{"compound": "P-3m1 TiTe2(0001) on P42/mnm MnF2(100)", "method": "r2SCAN+rVV10", "shortest distance across [Å]": 3.10, "interface dipole [eV]": -0.58}
{"compound": "rubidium pentasulfide (001) covered by TiW(110) [bcc (110)]", "method": "r2SCAN+rVV10 with HSE06 band edges", "remark": "this method failed a lab check: a barrier's change between two metals on one substrate", "electron barrier [eV]": 1.09, "hole barrier [eV]": 1.67}
{"compound": "vanadium on a-HfSiO4", "method": "r2SCAN meta-GGA", "remark": "a learned potential made the glass; this method failed a lab check: effective work function on HfO₂", "effective work function [eV]": 4.165}
{"compound": "Pna21 MgSiN2(100) on I41/amd TbAsO4(110)", "method": "r2SCAN+rVV10", "work of separation [J/m²]": 1.86, "shortest distance across [Å]": 1.59, "interface dipole [eV]": -0.97}
{"compound": "ZrZn on top of 4H-SiC(000-1)", "method": "r2SCAN meta-GGA", "interface energy [J/m²]": 1.69}
{"compound": "scandium fluoride (110)/cadmium oxide (100) interface", "method": "r2SCAN+rVV10", "work of separation [J/m²]": 0.95, "shortest distance across [Å]": 2.14, "interface dipole [eV]": 3.55}
{"compound": "monolayer hafnium trisulfide stacked on monolayer WSSe", "method": "HSE06 with r2SCAN's spin-orbit shift", "calculated lower sheet's gap [eV]": 1.904, "calculated upper sheet's gap [eV]": 1.937}
{"compound": "strontium hafnate (001)/single-layer tungsten diselenide interface", "method": "r2SCAN+rVV10", "remark": "an idealized interface; this method failed its lab check", "inverse interface capacitance with relaxed ions [m²/F]": 5.4, "added equivalent oxide thickness with relaxed ions [Å]": 1.9}